the reaction Al(CH3)3* → Al(CH3)2* + CH3* on Al/Ir-terminated IrAl(110) by r2SCAN+rVV10//rev-vdW-DF2 (remark: this method puts whole depositions too far uphill; a bond is so stretched that an adsorbate may be little more than its pieces) => reaction energy with each species adsorbed separately -0.34 eV
[Ru(C2H8N2)(H2O)4]²⁺(aq), octahedral, singlet, ligand bound by 2 amine N; ligand, in any protonation state: ethylenediamine by B3LYP-D4/C-PCM with no outer waters => O-H bond distance (most positive H) 0.971 Å, vibrational zero-point energy 570.4 kJ/mol, Ru coordination number 6
gas-phase silylation Ru(C2H5)Cp(CO)2 + SiH4 → Ru(C2H5)(SiH3)(CO)2 + CpH by transition-state theory with Eckart tunneling on PW6B95-D3(BJ)//ωB97X-D3(BJ) (remark: not checked against measurements) => decadic logarithm of the reaction rate constant in cm³ per molecule per second at 100 °C in the high-pressure limit -39.1, decadic logarithm of the reaction rate constant in cm³ per molecule per second at 200 °C in the high-pressure limit -33.8, decadic logarithm of the reaction rate constant in cm³ per molecule per second at 300 °C in the high-pressure limit -30.2, decadic logarithm of the reaction rate constant in cm³ per molecule per second at 400 °C in the high-pressure limit -27.6
the gas-phase reaction Co(CO)3(NO) → Co(CO)3 + NO by rev-vdW-DF2//PBE0-D3(BJ) (remark: not checked against measurements) => heat of reaction, ΔH, at 298 K 304.6 kJ/mol
low-density a-InGaZnO4 model with ρ = 4.75 g·cm⁻³, In atom (neighbours O at 2.07, 2.09, 2.15, 2.16 and 2.25 Å; nearest metal Ga at 2.98 Å; 2.73 Å from the defect) at an O vacancy holding two H (charge +1; as two H on metals; the missing O was bonded to 1 In and 3 Zn; nearest metals Zn at 1.8 Å, In at 2.0 Å, Zn at 2.1 Å, Zn at 3.0 Å and Zn at 3.1 Å) by LAK on r2SCAN geometries (remark: a learned potential made the glass; the structure isn't a minimum in HSE06; the isotropic part lacks core polarization; this form is never the stable one in HSE06) => ¹¹⁵In isotropic hyperfine coupling constant -40.3 MHz, smallest-magnitude principal value of the ¹¹⁵In hyperfine tensor -38.5 MHz, intermediate-magnitude principal value of the ¹¹⁵In hyperfine tensor -40.6 MHz, largest-magnitude principal value of the ¹¹⁵In hyperfine tensor -41.7 MHz
clean Si(001)-2×1, strained by −3.0% in its plane, with its top layer of P, reaction 2 P (top layer) → P2(g) + a dimer vacancy (desorption of a group V dimer) at the two atoms of one dimer (bare P and bare P), 2.22 nm² cell by HSE06-D3(BJ)//r2SCAN+rVV10 (remark: not checked against measurements; for the first to leave a perfect terrace) => overall reaction energy, products separated 6.66 eV
amorphous SiBCN with 8% H (modelled as Si28B24N54C8H10), reaction B-N + H2O → B-OH + H-N of one molecule with one B-N bond, at one 1.51 Å bond picked as typical, with the attacked B bonded to 2 N and 1 C, and the leaving N to 1 B and 2 Si at angles of 124° and 140° to the bond by rev-vdW-DF2 on r2SCAN+rVV10 geometries (remark: the same calculation in r2SCAN+rVV10 missed its lab check on reaction energies; the glass is a bond-switching model; this glass's gap and easiest reactions may be those of defects) => reaction energy ΔE referenced to the isolated molecule and the bare glass, negative if favorable -0.25 eV
a (101) superlattice of rutile TiO2 and HfO2, 2 and 1 cation planes in turn, stress-free, space group P21/c, the ideal rutile cell's axes, single domain at 0 K and fixed strain by DFT (PBEsol) (remark: the same calculation in r2SCAN+rVV10 missed its lab check; the rutile cell can't hold a distortion that may lower it; undoped rutile TiO2 comes out much too soft) => min. principal dielectric constant (static) 79.6, middle eigenvalue of the static dielectric tensor 176, static dielectric constant κ along the highest-permittivity principal axis 320
H interstitial near the amorphous HfO2/amorphous In3GaZn2O8 interface, distance to interface 1 = 3.0 Å, in a-In3GaZn2O8, CN(O) = 1 at q = +1, CN(Hf) = 1 and CN(Zn) = 1 at q = -1 by hybrid DFT (HSE06) (remark: one site in one model; one charge is only metastable; the glass itself may hold the carrier; its depth differs with its charge; this method missed its lab check; includes rebonding) => ΔQ (+1/-1) 10.6 amu^½ Å
H interstitial close to the Si(110)/SiO2 interface, interface 2, 0.0 Å deep in Si, 1 bonded O neighbours when charged +1, 1 bonded Si when charged -1 by hybrid DFT (HSE06) (remark: one site in one model; its depth differs with its charge; this method missed its lab check) => effective correlation energy U (negative for negative-U behavior), charge state 0 -0.58 eV
dissociation of adsorbed CH3CH2C(O)CHCCHC into adsorbed CH3CHC(O)CHCCHC and H on Ru(0001) by r2SCAN+rVV10//rev-vdW-DF2 (remark: not checked against measurements) => reaction energy with each species adsorbed separately -0.32 eV
Si(100)-(2×1):H with one H per dimer atom, reaction Si-H* + Mo(NMe2)4 → Si-Mo(NMe2)3* + HNMe2 (Mo(NMe2)4 = tetrakis(dimethylamido)molybdenum), lateral cell area 1.18 nm², under 10 Pa of gas by transition-state theory on optB88-vdW//r2SCAN+rVV10 (remark: r2SCAN+rVV10 missed its lab check on sticking probabilities; a higher saddle may lie on the way) => log10 of the reaction probability per impingement at T = 250 °C -4.4
MoF6 on fluorinated alpha-Al2O3(0001) with 15.3 bridge-bonded F per nm², non-dissociative adsorption, θ = 0.73 nm⁻² by RPA+rSE@PBEsol//r2SCAN+rVV10 (remark: not checked against measurements) => energy of adsorption, negative when adsorption is favorable -0.24 eV
amorphous SiO2 slab bearing 4.1 OH per square nanometer of surface, band of the C-C stretch of CH bonded to two C and Hf (the higher in wavenumber of 2 such; 2 modes per cell) at the reacting site before the step O-H* + O-Hf(C5H5)(NMe2)2* → (O)2Hf(C5H5)(NMe2)* + HNMe2 (earlier: HfCp(NMe2)3 binds at O-H and loses NMe2 as HNMe2), 1.5 nm² supercell by r2SCAN+rVV10 (remark: one small patch, and a learned potential made the glass) => mean internuclear distance r of the bonds taking part in the stretch 1.416 Å, bond-parallel Cartesian force constant k_∥ between the two bonded atoms 29.0 eV/Å², portion of the band attributable to the stated motion 72 %
acetic acid adsorbed on bare NiAl(110), coverage 1.08 per nm², reacted: split into C2H3O (on Al and Ni) and OH (on Al and Ni), 1 C-O bond opened by rev-vdW-DF2 (remark: the same calculation in r2SCAN+rVV10 missed its lab check; other products may be lower) => energy of reactive adsorption from the gas phase, negative for exothermic adsorption -1.04 eV
amorphous HfO2 surface bearing 6.7 OH groups per nm², reaction C6H5S* + H* → PhSH at a full inhibitor layer of benzenethiol (bound by PhSH + OH* → C6H5S* + H2O; 4.2 per nm²), 1.19 nm² surface unit cell by ωB97M-V//r2SCAN+rVV10 (remark: r2SCAN+rVV10 missed its lab check on layers' densities and losses; one patch of a glass that a learned potential made) => activation energy E_a 0.77 eV, ΔE_rxn to the adsorbed products 0.29 eV, reaction energy after desorption of the gaseous product 1.69 eV, energy cost of desorbing the volatile by-product 1.40 eV
single Pd atom on freestanding monolayer 1H-MoS2 with one Mo and three adjacent S atoms removed from the upper face, adsorbed state reached from the upper face, periodic substrate layer of 77 atoms by HSE06+rVV10 on r2SCAN+rVV10 geometries => highest occupied level relative to vacuum on the atom side -6.18 eV, LUMO level, with the atom-side vacuum level as zero -5.28 eV
SiO2/4H-SiC(11-20) stack, Si dangling bond (backed by three C) with added F (charge 0; 0.2 Å into the 4H-SiC from the interface; nearest its centre are F at 0.8 Å, Si at 0.8 Å and C at 2.2 Å) in a stack by PBEsol on HSE06 geometries (remark: atoms' shifts narrowly missed their lab check; one small model of the interface) => initial-state Si 2p binding energy shift due to the defect, for a single atom 0.8 Å from the defect centre 0.62 eV, defect-induced initial-state C 1s binding-energy shift averaged over 2 atoms 2.2 Å from the defect center (lower-valued of 2 site types at that distance) 0.01 eV, defect-induced initial-state C 1s binding-energy shift for one atom 2.2 Å from the defect center (higher-valued of 2 site types at that distance) 0.09 eV, initial-state O 1s binding energy shift due to the defect, for a single atom 2.4 Å from the defect centre -0.04 eV, initial-state Si 2p binding energy shift due to the defect, for a single atom 2.8 Å from the defect centre 0.02 eV, change in Si 2p binding energy on introducing the defect (initial-state model, 2-atom average at 3.0 Å from the defect centre) 0.03 eV
gas-phase dissociative electron attachment e⁻ + AlMe(iPr) → AlMe + iPr⁻ by PBE0-D3(BJ)//ωB97X-D3(BJ) (remark: not checked against measurements) => 0 K thermochemical limit for the reaction 1.88 eV
gaseous RhO3, name: rhodium trioxide by CCSD(T)//ωB97X-D3(BJ) (remark: not checked against measurements) => IE_v 11.53 eV, electron affinity (vertical) 3.65 eV, adiabatic electron affinity E_ea 3.80 eV, E(neutral) − E(anion) at the anion's equilibrium geometry 3.93 eV
amorphous multicomponent oxide with In, Ga and Zn cations in a mole ratio of 4:2:3, In atom (bonded to 5 O at 2.02 to 2.20 Å), sample 1, generated by quenching, no defect introduced by DFT (r2SCAN) (remark: such values missed their lab check, which had only other elements; a learned potential made the glass) => ¹¹⁵In C_Q -150 MHz, EFG asymmetry parameter η 0.60
H3PO4-assisted Si(OH)3-N(SiH3)2 + H2O reaction (aqueous Si–N cleavage, silicon nitride cluster model), associative attack at 1 molar etchant, with 3 more water molecules included explicitly by r2SCAN-D4/SMD//B3LYP-D4 (remark: this method missed its lab check) => Gibbs free energy of the reactant complex relative to the separated reactants at 25 °C 5.6 kJ/mol, first transition-state free energy referenced to the reactants at infinite separation (silicon–oxygen bond formation, 25 °C) 73.1 kJ/mol, Gibbs energy change from the separated reactants to the first intermediate (adduct) at 25 °C 47.6 kJ/mol, Gibbs free energy of the second intermediate (adduct) relative to the separated reactants at 25 °C 38.0 kJ/mol, Gibbs energy ΔG of the post-reactive complex relative to the reactants at infinite separation (25 °C) -13.7 kJ/mol
Ce-doped t-ZrO2 (P42/nmc, 12.5% Ce on cation sites), Zr28Ce4O64 SQS supercell, one configuration, matched to the polar phase's (001) plane at +2% biaxial strain, own lowest-energy orientation by r2SCAN+rVV10 (remark: the tetragonal cell is distorted, and is tetragonal only on average) => unit-cell volume per cation site 36.14 Å³, σ_∥ (mean in-plane stress, tensile positive) 1.5 GPa
AbA/BcB/CaC/AcA-stacked 4-layer WSe2, stacking order: bottom → top, anions: uppercase by r2SCAN+rVV10 (remark: not checked against measurements) => binding energy per interface between layers 22.04 meV/Å², out-of-plane potential difference (top minus bottom, in vacuum) -96.8 mV, out-of-plane 2D polarization (positive upward) -0.857 pC/m